monoclinic Ga2Si2O7 [C2/m, #12] by r²SCAN → area of the smallest cell lattice-matched to silicon (001) to within 2% 237 Å², in-plane strain for the best simple epitaxial match to the silicon (001) substrate 17.5 %
triclinic LaBN2 [P-1, #2] by r2SCAN+rVV10 → area of the smallest cell lattice-matched to silicon (001) to within 2% 207 Å², in-plane strain for the best simple epitaxial match to the silicon (001) substrate 15.8 %